## Co3Ni2Pt (C2)
r²SCAN results
enthalpy of formation: -0.04 eV/atom